r2SCAN on HSE06 geometries predicts that a nearest-neighbor W_Hf–Al_Hf pair in monoclinic hafnium oxide (space group P21/c, #14) (charge -2, spin 3/2, about C1 symmetry, nucleus: Hf with 7 O at 2.03 to 2.27 Å, 3.12 Å from the atom with the most spin) (remark: hardly checked against measurements for such a metal; the isotropic part lacks core polarization) has a ¹⁷⁷Hf Fermi contact hyperfine interaction of 6.17 MHz and a ¹⁷⁷Hf dipolar HFC A_dip (A∥ = A_iso + 2A_dip) of 0.18 MHz.